First-principles data

[r2SCAN+rVV10] ThOs2Si2 in I4/mmm, (001) surface: vacuum work function = 2.50 eV
[DFT (r2SCAN)] tetragonal MnRhGe4 (manganese rhodium germanide) in I4/mcm, no. 140, (110) surface: vacuum work function = 4.76 eV
[DFT (r2SCAN)] orthorhombic molybdenum hemicarbide(111) slab: vacuum work function = 3.90 eV; vs measured: Mo2C (phase not stated): work function = 4.74 eV
[DFT (r2SCAN)] Sc3Cu2Ga in P-3m1, (0001) surface: vacuum work function = 3.11 eV
[DFT (r2SCAN)] PtAg8 in I4/mmm, (100) surface: vacuum work function = 4.18 eV
[DFT (r2SCAN)] Mn5Si3-type Y5Si3(0001) slab: vacuum work function = 2.35 eV; vs measured: Y5Si3 (P63/mcm): work function = 3.5 eV
[r2SCAN+rVV10] TbBi in Pm-3m, (321) surface: vacuum work function = 3.58 eV
[DFT (r2SCAN)] CuAl2-type Ta2Ni(312) slab, ISPIN = 1: vacuum work function = 4.25 eV
[DFT (r2SCAN)] NiAs-type manganese monoantimonide(10-11) slab in P63/mmc, no. 194: vacuum work function = 4.06 eV
[DFT (r2SCAN)] tetragonal FeCo2 intermetallic in I4/mmm, no. 139, (103) surface: vacuum work function = 4.84 eV
[DFT (r2SCAN)] orthorhombic HfNb2Mo intermetallic in Immm, no. 71, (103) surface: vacuum work function = 3.65 eV
[DFT (PBEsol)] rhombohedral Hf4N3 (hafnium nitride) in R-3m, no. 166, (10-17) surface: vacuum work function = 3.10 eV